Simulation summary

Calculations on a (101)-oriented surface of Pt4Ta in I4/m (13.3 Å film) with HSE yield a theoretical band gap of 0.0 eV.